Calculated properties

At the r2SCAN level, DyPN2 in #59 shows a splitting of the top two valence bands of 0.53 eV.

According to r2SCAN, AuInO2 in #166 has a splitting of the top two valence bands of 0.88 eV.

At the r2SCAN+rVV10 level, Ra2TeF2 in #139 shows a splitting of the top two valence bands of 0.00 eV.

At the r2SCAN level, BaZr2F10 in #15 shows a splitting of the top two valence bands of 0.00 eV.